Task: estimate the r²SCAN result for N4 Pa3 Se1 in P4/mmm, #123.
Answer: Vzz(N) 0.48 ×10²¹ V/m², η of the EFG at N 0.95, unsigned quadrupole coupling constant (QCC) of N 0.236 MHz, max. NQR freq. (N) 0.233 MHz, Vzz(Se) -4.58 ×10²¹ V/m² and η of the EFG at Se 0.00

Q: What does r²SCAN give for S1 Se5 Zr4 in C2/m, #12?
A: The Vzz(S) is -0.59 ×10²¹ V/m², the η of the EFG at S is 0.41, the unsigned quadrupole coupling constant (QCC) of S is 0.990 MHz and the max. NQR freq. (S) is 0.508 MHz.

Task: estimate the r²SCAN result for Ru5 Ta1 V6 in Immm, #71.
Answer: Vzz(Ta) 3.34 ×10²¹ V/m², η of the EFG at Ta 0.44, unsigned quadrupole coupling constant (QCC) of Ta 256 MHz and max. NQR freq. (Ta) 53.7 MHz

Task: estimate the r2SCAN+rVV10 result for C₇H₈FNO₂S in P2₁/c, #14.
Answer: Vzz(N) -10.0 ×10²¹ V/m², η of the EFG at N 0.33, unsigned quadrupole coupling constant (QCC) of N 4.96 MHz, max. NQR freq. (N) 4.13 MHz, Vzz(S) 4.19 ×10²¹ V/m² and η of the EFG at S 0.60

Task: estimate the r²SCAN result for B2 Cl1 La1 O4 in P1̄, #2.
Answer: Vzz(La) -7.83 ×10²¹ V/m², η of the EFG at La 0.23, unsigned quadrupole coupling constant (QCC) of La 39.0 MHz, max. NQR freq. (La) 8.31 MHz, Vzz(Cl) -3.51 ×10²¹ V/m² and η of the EFG at Cl 0.59

Task: estimate the r²SCAN result for Ge2 Ni1 Sn3 Y3 in P6̄2m, #189.
Answer: Vzz(Y) -2.18 ×10²¹ V/m², η of the EFG at Y 0.87, Vzz(Ni) -1.16 ×10²¹ V/m², η of the EFG at Ni 0.00, unsigned quadrupole coupling constant (QCC) of Ni 4.53 MHz and max. NQR freq. (Ni) 2.27 MHz

Q: What does r²SCAN give for SmV2O6(IO3) in Pbcm?
A: The Vzz(I) is -53.0 ×10²¹ V/m², the η of the EFG at I is 0.06, the unsigned quadrupole coupling constant (QCC) of I is 881 MHz and the max. NQR freq. (I) is 264 MHz.

Q: What does r2SCAN+U give for Ba1 Fe1 Mo2 O8 in C2/m, #12?
A: The Vzz(Mo) is 5.70 ×10²¹ V/m², the η of the EFG at Mo is 0.00, the unsigned quadrupole coupling constant (QCC) of Mo is 3.03 MHz and the max. NQR freq. (Mo) is 0.909 MHz.